{"compound": "Fe5Co3", "space_group": "No. 123", "method": "DFT (r2SCAN)", "plasma energy [eV]": 6.57, "r.m.s. Fermi speed [×10⁵ m/s]": 7.57, "resistivity–mean free path product (ρλ) [×10⁻¹⁶ Ω m²]": 10.5, "lowest plasma frequency ωp [eV]": 6.55, "maximum plasma frequency [eV]": 6.58, "product of bulk resistivity and mean free path (ρ0λ) along the optimal axis [×10⁻¹⁶ Ω m²]": 9.88}
{"compound": "Cr2S3", "space_group": "No. 11", "method": "DFT (r2SCAN)", "average Bader charge of Cr [e]": 1.38, "average Bader charge of S [e]": -0.92}
{"compound": "ScRh2Zn", "space_group": "No. 123", "method": "DFT (r2SCAN)", "Rh–Zn nearest-neighbor distance [angstrom]": 2.63, "Sc–Rh nearest-neighbor distance [angstrom]": 2.73}
{"compound": "Mg(ClO4)2", "space_group": "No. 14", "method": "DFT (r2SCAN)", "splitting of the top two valence bands [eV]": 0.00}